Computed values

r2SCAN predicts that Ba₂GeO₄ (P2₁/c) (fixed Sr₂GeO₄ cell) (remark: doubtful) has a hole mass (harmonic mean over directions) of 1.937 m_e.